r²SCAN+rVV10 predicts that RuO4 on free-standing single-layer h-BN (molecular adsorption, coverage 0.74 nm⁻²) has an adsorption-induced deformation energy of the surface of 0.00 eV, a deformation energy of the adsorbate of 0.00 eV, an interaction energy of the strained adsorbate and surface in the distortion/interaction analysis of -0.36 eV, a non-local dispersion part of the adsorption energy of -0.21 eV, a change in zero-point energy upon adsorption of 0.01 eV and a highest harmonic vibrational frequency of the adsorbate of 983 cm^-1.
optB88-vdW//rev-vdW-DF2 predicts that the reaction Co(Me-amd)2* → Co(Me-amd)* + Me-amd* on Co(0001) (Me-amd: N,N'-dimethylacetamidinate) (remark: the same calculation in rev-vdW-DF2 missed its lab check) has an activation barrier relative to the adsorbed reactant of 0.94 eV and an energy of the activated complex relative to the reactant in the gas phase of -2.48 eV.
DFT-HSE06 gives Sc on Al's site next to Sc on Al's site in wurtzite AlN (P63mc) (in its lowest form at each charge) (remark: not checked against measurements) an algebraically smallest eigenvalue of P_ij, the elastic dipole tensor, in the -1 charge state with E_F at the valence-band edge (positive if the crystal expands) of 13.6 eV, an elastic dipole tensor, middle principal component, q = -1, E_F at VBM, positive if the defect expands the lattice of 25.5 eV and a highest principal component of the elastic dipole tensor, P_max (charge state -1, Fermi level at the valence band maximum, positive for expansion of the host) of 28.0 eV.
rev-vdW-DF2 gives the reaction CH3N* → CH3* + N* on Sc/Si-terminated ScSi(010) (axes c < a < b) (remark: not checked against measurements) a ΔE_rxn (species adsorbed separately) of -0.46 eV.
PBEsol on r²SCAN geometries predicts that interstitial Li in Ni2Si (Pnma) (remark: not checked against measurements) has a Li defect formation energy (reference: elemental bulk Li) of 2.79 eV.
DD-r²SCAN predicts that Cl_As in zinc blende GaAs (spin state with total moment 0 μB for defect charge +2 and 1 μB for defect charge +1) (remark: one charge is never the lowest (negative U); from an extrapolated curve; such values missed their lab check) has an E(q = +1, R_eq of q = +2) − E(q = +1, R_eq of q = +1) of 0.16 eV and a Huang–Rhys factor in charge state +1, starting from the geometry of charge state +2 of 12.
ωB97M-V//r²SCAN+rVV10 gives WCl5 adsorbed on Si0.5Ge0.5(100)-(2×1), with one Cl on each dimer atom (coverage 0.82 per nm², intact) (remark: not checked against measurements; one random arrangement of the alloy) an E_ads (negative for stable adsorption) of -0.46 eV.
rev-vdW-DF2 predicts that the band of the rock of CH3 bonded to C (mixed with the twist of CH2 bonded to C and Zn; the lower in wavenumber of 2 such; 2 modes per cell) at the reacting site after the step O-H* + ZnEt2 → O-ZnEt* + C2H6 on amorphous InGaZnO4 with 6.9 OH/nm² (cell area 1.2 nm²) (remark: such values missed their lab check in r2SCAN+rVV10; one small patch, and a learned potential made the glass; the product may have lower forms) has a mean harmonic wavenumber weighted by IR intensity of 930 cm^-1.
r²SCAN+rVV10 gives free-standing 2H-MoTe2 monolayer containing Fe_Mo beside V_Te (remark: such values missed their lab check) a trap level E_t − E_v (+1/0) of 0.03 eV, a trap depth E_c − E_t (+1/0) of 1.14 eV, a CTL (+1/0) w.r.t. vacuum of -5.04 eV, a trap level E_t − E_v (0/-1) of 0.71 eV, a trap depth E_c − E_t (0/-1) of 0.46 eV and a CTL (0/-1) w.r.t. vacuum of -4.36 eV.
r²SCAN with HSE06 band edges predicts that Te_C in B4C (Cm, No. 8) (2a site, 6-fold coordinated by B, average neighbour distance 1.74 Å, with elemental reservoirs) (remark: not converged with the cell's size; an unsure finite-size correction; not checked against measurements) has a defect formation energy at mid-gap of 8.37 eV and a favoured charge state with the Fermi energy at the middle of the band gap of 2 e.
ωB97M-V/SMD//B3LYP-D4 with 12 explicit outer waters gives In(C2H3N3)2(OH)(H2O)3²⁺ (aq) (octahedral, singlet, ligand bound by 2 ring N, protonated at ring N ×2; ligand, in any protonation state: 1,2,4-triazole) a total IAO charge on the outer water molecules of 0.31 e.
rev-vdW-DF2 predicts that the band of the C-H stretch of CH bonded to two C and three Mo (the lower in wavenumber of 2 such; one mode per cell) at the reacting site after the step Pt(MeCp)Me3 → Pt(MeCp)Me2* + Me* on clean Mo(110) surface (cell area 1.1 nm²) (remark: not checked against measurements; other bonds also changed, which the equation doesn't show; the product may have lower forms) has an infrared band strength per cell for out-of-plane polarisation of 0.0 km/mol.
DFT-HSE06 predicts that F at an interstitial site in amorphous In-Ga-Zn oxide (In:Ga:Zn = 1:1:2 at. ratio) (site where it relaxes to a fluoride ion in the -1 charge state, F coordinated to two In (2.19, 2.20 Å) and one Zn (2.27 Å), Fermi level at the CBM, referenced to ½F2) (remark: a learned potential made the glass; not checked against measurements; one site in one model) has a formation energy in charge state -1 of -3.44 eV.
PBEsol on r²SCAN geometries gives vacancy-mediated Fe diffusion in ZrN (Fm-3m, No. 225) (on the N sublattice, in a pair with one N vacancy) (remark: the same calculation in r2SCAN missed its lab check) a diffusion activation energy at constant vacancy concentration of 2.69 eV.
r²SCAN+rVV10 predicts that a free-standing (0001) film of 6 cation layers cut from wurtzite (P63mc) GaN (2×2 cell, with 2 × (F⁻ added on the positive face and H⁺ added on the negative face) per 35 Å² cell) (remark: not checked against measurements) has an average bond length in cation layer 1 from the positive polar surface of 1.916 Å, an average bond length in cation layer 2 from the positive polar surface of 1.933 Å, an average bond length in cation layer 3 from the positive polar surface of 1.939 Å, an average bond length in cation layer 4 from the positive polar surface of 1.939 Å, an average bond length in cation layer 5 from the positive polar surface of 1.939 Å and an average bond length in cation layer 6 from the positive polar surface of 1.922 Å.
HSE06 on r²SCAN geometries predicts that an O atom (bonded to 2 In and 1 Ga; 2.71 Å from the defect) at an O vacancy (charge 0; the missing O was bonded to 2 In and 1 Ga; nearest metals In at 1.5 Å, In at 1.8 Å, Ga at 2.2 Å, In at 3.6 Å and Ga at 3.7 Å) in amorphous indium gallium zinc oxide with an atomic ratio of In:Ga:Zn = 3:2:1 (remark: such values missed their lab check; a learned potential made the glass; the structure isn't a minimum in HSE06) has an oxygen-17 quadrupolar coupling C_Q of 5.56 MHz.
DFT-r2SCAN gives C_O–Si_Hf in baddeleyite-type HfO2 (4-fold Hf-coordinated O site, mean distance 2.20 Å, total magnetic moment 0 μB for q = +2 and 1 μB for q = +1, metastable configuration for q = +2) (remark: it has rearranged away from the named sites; one charge is never the lowest (negative U)) a ΔQ (+2/+1) of 2.76 amu^½ Å and a ΔR_max between charge states +2 and +1 of 0.15 Å.
DFT-r2SCAN predicts that an O atom (bonded to 2 In and 1 Ga; 2.54 Å from the defect) at an O vacancy with one H 3.2 Å away (charge -1; as H on metal; the missing O was bonded to 1 In and 2 Ga; the metals nearest to the vacant site are In at 1.7 Å, Ga at 1.7 Å, Ga at 2.2 Å, Ga at 2.6 Å and Ga at 3.5 Å) in indium gallium oxide (amorphous, 1 In per 1 Ga) (remark: not checked against measurements; a learned potential made the glass; metals trap two of the electrons, and in HSE06 such forms are almost never as stable as charge +1; includes a lasting rearrangement of the glass; without the cell's charged background, about 0.2 eV higher per unit of positive charge; with the core hole its sign may differ) has an initial-state ΔBE(O 1s) vs. the O mean in the defect-free film of 0.03 eV and an initial-state O 1s core-level shift (CLS) from the same atom's binding energy in the pristine structure of 0.05 eV.
DD-PBE0 on HSE06 geometries gives N_O–Zn_Sn in rutile SnO2 (P42/mnm, No. 136) (charge 0, spin 1/2, about C1 symmetry, nucleus: N with 1 O at 1.34 Å and 2 Sn at 2.16 to 2.17 Å, part of the defect and with the most spin) an isotropic hyperfine parameter A_iso of ¹⁴N of 33.2 MHz, a nitrogen-14 anisotropic hyperfine parameter (A∥ − a)/2 of 35.7 MHz and a ∫(ρ↑ − ρ↓) dV over the atom's Voronoi cell of 0.686 electrons.
DFT-HSE06 gives Zr_Zn in zinc blende ZnS a nearest-neighbour distance d_NN of Zr (neighbour: S), charge +2 of 2.41 Å, a Δr(Zr) from the lattice site, q = +2 of 0.08 Å, a nearest-neighbour distance d_NN of Zr (neighbour: S), charge +1 of 2.47 Å, a Δr(Zr) from the lattice site, q = +1 of 0.06 Å, a nearest-neighbour distance d_NN of Zr (neighbour: S), charge 0 of 2.49 Å and a Δr(Zr) from the lattice site, q = 0 of 0.00 Å.
rev-vdW-DF2 gives the reaction N2H4* → NH2NH* + H* on Rh(211) precovered with 1.7 (EtCp) per nm² (1.78 nm² cell) (remark: this method missed its lab check on clean surfaces' barriers; any barrier to entering the layer is left out) an energy of the activated complex relative to the reactant in the gas phase of -0.79 eV.
PBEsol on HSE06 geometries gives Mn_In in zinc blende InP (F-43m, No. 216) (charge -1, spin 5/2, about Td symmetry, nucleus: P with 4 In at 2.56 Å, 10.55 Å from the atom with the most spin, mean of 12 alike) (remark: the isotropic part lacks core polarization; in a test radical the isotropic part was over 25% off the all-electron value) a ³¹P Fermi contact hyperfine constant of 1.35 MHz and an axial hyperfine parameter b of phosphorus-31 (with A∥ = a + 2b) of 0.11 MHz.
DFT-r2SCAN predicts that Al_i in ZrSiO4 (I41/amd, No. 141) (remark: this charge state isn't settled) has a Bader charge of the Al atom in charge state -1 of 2.56 e and a Bader charge of the Al atom in charge state -3 of 2.52 e.
DFT-HSE06 predicts that Ge_Si–Na_i in alpha-quartz SiO2 (P3221, No. 154) (total magnetization (μB): 0 for q = +1, 1 for q = 0, metastable minimum for q = +1) (remark: one charge is never the lowest (negative U); such values missed their lab check) has an E(q = +1, R_eq of q = 0) − E(q = +1, R_eq of q = +1) of 2.88 eV.
r²SCAN+rVV10 predicts that the reaction Hf-N + H2 → Hf-H + H-N of one molecule with one Hf-N bond in Hf2Si2O5N2 in non-crystalline form (at one 2.05 Å bond picked for a low transition state, with the attacked Hf bonded to 4 O and 1 N, and the leaving N to 1 Si and 2 Hf at angles of 99° and 122° to the bond, with the molecule beside it, before it reacts) (remark: a learned potential made the glass) has a distance between the attacked Hf and the leaving N of 2.08 Å, a distance of the molecule's attacking hydrogen atom from the attacked hafnium atom of 2.09 Å, a distance d(H–H) between the molecule's attacking atom and the atom being transferred of 0.77 Å and a separation between the departing nitrogen and the hydrogen being transferred of 1.99 Å.
r²SCAN+rVV10 on rev-vdW-DF2 geometries predicts that an ordered monolayer of the aminosilane C15H35NSi (O-H* + R-SiMe2(NMe2) → O-SiMe2R* + HNMe2, R = undecyl) on 4H-polytype SiC(0001) with every topmost Si atom bearing one OH (remark: not checked against measurements; on the hexagonally stacked one of this polytype's two terraces; a small difference, which magnifies errors; at one density or more, the reference surface relaxed to a lower form) has a differential reaction energy per molecule from 2.44 to 3.05 molecules/nm² (negative = favorable) of -0.7 eV.
r²SCAN + transition-state theory with a kT/h prefactor predicts that a Si₂Ge-back-bonded Ge dangling bond near the interface of SiO2 with strain-free Si0.5Ge0.5(001) (0.5 Å into the Si0.5Ge0.5 from interface 2, total charge 0, reaction: Ge-H + HF → Ge-F + H2) (remark: one path at one site in one model; not checked against measurements) has a log10 of the ZPE-corrected forward rate constant in s⁻¹ at 125 °C of -3.8 and a log10 of the ZPE-corrected forward rate constant in s⁻¹ at 400 °C of 3.3.
r²SCAN ΔSCF on r²SCAN+rVV10 geometries predicts that a surface Ru atom (bonded to 9 Ru, and to 2 C of the adsorbate; 0.1 Å above the adsorbate-free surface's top heavy atom) beside intact adsorbed Ru(acac)3 on clean Ru(0001) surface (coverage 0.63 × 10¹⁴ cm⁻²) (remark: its lab check passed, but had no case like this; partly dissociated, with a bond stretched by over 18%) has a Ru 3d5/2 binding energy (referenced to the Fermi level, calibrated to one measured line) of 279.64 eV, a ΔBE(Ru 3d5/2) vs. the substrate peak of -0.36 eV, an initial-state Ru 3d5/2 chemical shift referenced to the substrate signal of -0.40 eV and a Ru 3d5/2 XPS shift due to final-state effects, measured from the substrate's own peak of 0.04 eV.
r²SCAN on r²SCAN+rVV10 geometries gives the reaction Ge-Ge + H2 → Ge-H + H-Ge of one molecule with one Ge-Ge bond in GeSe in non-crystalline form (arithmetic mean across 3 typical bonds) (remark: barely checked against measurements; a learned potential made the glass; probably about 0.2 eV too low, to judge by coupled cluster on molecules; many such bonds gave no path; a higher saddle may lie on the way) a transition-state energy above the molecule's lowest state beside the bond of 1.16 eV.
DFT-r2SCAN predicts that an O atom (bonded to 2 In and 1 Ga; 3.76 Å from the defect) at an O vacancy (charge +2; the missing O was bonded to 2 Ga and 1 Zn; nearest metals Ga at 1.9 Å, Zn at 2.1 Å, Ga at 2.6 Å, Ga at 3.4 Å and Ga at 3.4 Å) in amorphous indium gallium zinc oxide with an atomic ratio of In:Ga:Zn = 1:4:1 (remark: such values missed their lab check; a learned potential made the glass; includes a lasting rearrangement of the glass) has an oxygen-17 quadrupolar coupling C_Q of 5.24 MHz and an asymmetry parameter of the nuclear quadrupole interaction of 0.53.
r²SCAN+rVV10 predicts that the reaction P-O + H2S → P-SH + H-O of one molecule with one P-O bond in PSG with a 1:8 P:Si atomic ratio (modeled as Si32P4O74) (single bond site chosen for a low-lying transition state (P–O, 1.58 Å), P attacked with 4 O bonded, O leaving with 1 P and 1 Si bonded at 143° to the bond, molecule in place but unreacted) (remark: the glass is a bond-switching model) has a Bader charge on the attacked P atom of 3.76 e, a QTAIM charge of the leaving O atom of -1.61 e, a Bader charge of the sulfur from the molecule of 0.08 e and a partial charge (Bader) on the transferred H of -0.02 e.
DD-PBE0 on HSE06 geometries predicts that Te_P–Vac_Ga in zinc blende GaP (F-43m, No. 216) (charge -1, spin 1/2, about Cs symmetry, nucleus: P with 4 Ga at 2.36 to 2.38 Å, 3.79 Å from the atom with the most spin, mean of 2 alike) (remark: the isotropic part lacks core polarization) has a ³¹P Fermi contact hyperfine constant of 36.2 MHz and an axial hyperfine parameter b of phosphorus-31 (with A∥ = a + 2b) of 18.7 MHz.